Crystal; Symmetry; Case; Method; Remark; Result
La4InTe3; I4/mmm; (100) surface, 6.4 Å film; HSE; doubtful: it includes the strain energy of another functional's geometry; γ_surf 0.50 J/m2
MnAu4Ag; #123; (101) surface plane, 6.3 Å thick layer; r²SCAN; not the ground state; "nearest-neighbor distance averaged over all atoms 2.741 Å; film thickness measured between the outermost atomic centers 5.100 Å; closest atom–atom distance 2.651 Å"